{"compound": "Li3NpSe4", "space_group": "Fmmm", "method": "PBEsol", "density of states N(E) averaged over approximately EF ± 0.4 eV [states/eV per atom]": 0.649, "DOS spin polarization near EF [%]": 96.61, "polycrystalline shear modulus in the Voigt-Reuss-Hill approximation [GPa]": 21.85, "E_VRH [GPa]": 55.94, "Poisson's ratio (Voigt–Reuss–Hill average)": 0.280, "polycrystalline P-wave velocity [km/s]": 3.513}